{"compound": "Ag₅Ge", "space_group": "C2/m", "method": "DFT (PBEsol)", "DOS near EF (about ±0.2 eV) [states/eV per atom]": 0.284}
{"compound": "SnSeTe", "space_group": "C2/m", "system": "biaxial ε∥ = +1%, (100) plane", "method": "WC", "remark": "doubtful: the average over energy may be far from the value at the Fermi level itself, and can even change the other way", "DOS near EF (about ±0.2 eV) [states/eV per atom]": 0.452}
{"compound": "NbS₂", "space_group": "R3̄m", "method": "rev-vdW-DF2", "DOS near EF (about ±0.2 eV) [states/eV per atom]": 0.618, "avg. Fermi velocity vF [10⁵ m/s]": 4.227}
{"compound": "rock-salt GeC", "space_group": "Fm-3m", "method": "GFN1-xTB (tight binding)", "DOS near EF (about ±0.2 eV) [states/eV per atom]": 0.478, "avg. Fermi velocity vF [10⁵ m/s]": 5.485, "relative energy vs. the R3m polymorph [meV/atom]": 959.0}
{"compound": "Mo₂SnS₃Se₃", "space_group": "P3m1", "method": "rev-vdW-DF2", "DOS near EF (about ±0.2 eV) [states/eV per atom]": 0.332}
{"compound": "PtTa₂S₂Se₄", "space_group": "P3m1", "system": "at the lattice parameters of HfTa₂S₂Se₄", "method": "r2SCAN+D3(BJ)", "DOS near EF (about ±0.2 eV) [states/eV per atom]": 0.721}
{"compound": "Ti5Ga3", "space_group": "Cmmm", "method": "DFT-LDA", "DOS near EF (about ±0.2 eV) [states/eV per atom]": 0.940}
{"compound": "AlB2-type TiB2", "space_group": "P6/mmm", "method": "SCAN", "DOS near EF (about ±0.2 eV) [states/eV per atom]": 0.133}
{"compound": "rock salt YS", "space_group": "Fm3̄m", "method": "r2SCAN+SOC", "DOS near EF (about ±0.2 eV) [states/eV per atom]": 0.439, "avg. Fermi velocity vF [10⁵ m/s]": 9.018}
{"compound": "Ni₂Te", "space_group": "Cmcm", "method": "optB86b-vdW", "DOS near EF (about ±0.2 eV) [states/eV per atom]": 1.229}
{"compound": "TiMoCN", "space_group": "R3m", "system": "at the lattice parameters of ZrMoCN", "method": "DFT (PBEsol)", "DOS near EF (about ±0.2 eV) [states/eV per atom]": 0.448, "avg. Fermi velocity vF [10⁵ m/s]": 4.438}
{"compound": "Ti₃Co₂Au₃", "space_group": "P6̄2m", "system": "under +1.12% shear between [112̄0] and [0001]", "method": "DFT (r2SCAN)", "DOS near EF (about ±0.2 eV) [states/eV per atom]": 0.693, "total energy per atom referenced to zero strain [meV/atom]": 0.348, "shear stress component [GPa]": 0.679}